compound  symmetry  system  theory  remark  result
cubic BAs  F-43m  Ge on As's site, charge -1  r²SCAN  -  direction-independent on-site spring constant k of germanium 19.2 eV/Å²
gas-phase dissociation MoCpH⁻ → MoH + Cp⁻  -  -  ωB97M-V//ωB97X-D3(BJ)  not checked against measurements  ΔE_diss(0 K) 2.19 eV
an adlayer of atomic Ti on Si/Ti-terminated C54-TiSi2(131) (axes a < b < c)  -  1.11 nm² cell  rev-vdW-DF2  -  work function of the adsorbate-covered surface at 0.9 per nm² 3.99 eV; average QTAIM (Bader) charge per adsorbate at 0.9 nm⁻² 0.92 e
a-InGaZnO4 (cooling rate 3 K/ps)  -  O atom (of a hydroxyl; neighbours Ga at 1.90 Å (which has 4 O), Ga at 2.03 Å (5 O); H at 0.978 Å; 0.98 Å from the defect) at interstitial H (charge +1; as a hydroxyl; nearest metals Ga at 2.3 Å, Ga at 2.4 Å, In at 2.6 Å, Ga at 3.0 Å and Ga at 3.0 Å), spectral broadening 1 eV, measured ZnO peak used as the energy calibration standard  r2SCAN with a full core hole  not checked against measurements; a learned potential made the glass  absolute height of the 1st of 2 peaks in the oxygen K-edge absorption spectrum 0.88 Mb; absolute height of the 2nd of 2 peaks in the oxygen K-edge absorption spectrum 1.35 Mb
In-Zn-O in the amorphous phase (In:Zn at. ratio 1:3)  -  In atom (bonded to 6 O at 2.05 to 2.57 Å), quenched structure 3, no defects  r2SCAN with semicore states  such values missed their lab check, which had only other elements; a learned potential made the glass  QCC C_Q for In-115 -304 MHz
gas-phase reaction Al(OH)3 → Al(OH)2 + OH  -  -  a collision-limit estimate on r2SCAN-D4//PBE0-D3(BJ)  not checked against measurements  upper-bound log10 k(p→∞) at 200 °C, with k in s⁻¹ -38.6; upper-bound log10 k(p→∞) at 300 °C, with k in s⁻¹ -28.7; upper-bound log10 k(p→∞) at 400 °C, with k in s⁻¹ -21.8
the gas-phase ion-pair formation e⁻ + Mo(SiH3)F5 → MoF5⁻ + SiH3⁺ + e⁻  -  -  B2GP-PLYP-D3(BJ)//ωB97X-D3(BJ)  not checked against measurements  thermodynamic threshold (T = 0 K) 5.78 eV
an isolated pair of neutral C and Cr atoms  -  lowest electronic state found, relative to the separate atoms  scalar-relativistic LDA  not checked against measurements  interaction energy at a separation of 0.35 Å 864.3 eV; interaction energy at a separation of 0.4 Å 620.6 eV; interaction energy at a separation of 0.45 Å 456.9 eV; interaction energy at a separation of 0.5 Å 338.3 eV; interaction energy at a separation of 0.6 Å 182.6 eV; interaction energy at a separation of 0.7 Å 98.02 eV
electron-impact dissociative attachment of TeOBr2 gas forming TeBr2 and O⁻  -  -  r2SCAN-D4//ωB97X-D3(BJ)  not checked against measurements  thermodynamic threshold (T = 0 K) 2.36 eV
reaction 5/3 WSi2(s) + W(CH3)6(g) → 10/3 SiC(s) + 8/3 WC(s) + 9 H2(g)  -  -  RPBE//rev-vdW-DF2  this method missed its lab check, putting depositions too far uphill  electronic energy of reaction -0.40 eV; free energy change of the reaction at 200 °C, 1 bar of each gas -6.06 eV; free energy change of the reaction at 300 °C, 1 bar of each gas -6.89 eV; free energy change of the reaction at 400 °C, 1 bar of each gas -7.73 eV
amorphous In-Zn-O (In:Zn = 1:2) containing one interstitial O2 molecule  -  at a site beside a void where it rests at charge -1 as a superoxide ion, with O bonded to Zn at 2.08 Å, Zn at 2.15 Å, Zn at 2.49 Å, and O bonded to In at 2.22 Å, In at 2.47 Å, Fermi level at the conduction band minimum, against O2 gas  r²SCAN  a learned potential made the glass; not checked against measurements, and a related check on crystals missed; without dispersion; one site in one model  charged-state formation energy (q = -2) 0.32 eV
ZrO2 in the antipolar Pbca structure with a cation-site Ge doping level of 6.25%  -  epitaxial constraint: polar phase (001), biaxial strain -3%, orientation of lowest energy for this phase, 1 SQS, Zr30Ge2O64  r²SCAN  not checked against measurements  energy relative to the polar orthorhombic Pca2_1 film -33.5 meV per formula unit